[PBEsol] ordered Hf1.25Zr0.75S [Cm, monoclinic]: energy of mixing from Hf2S and Zr2S in the P63/mmc structure = 0.373 meV/atom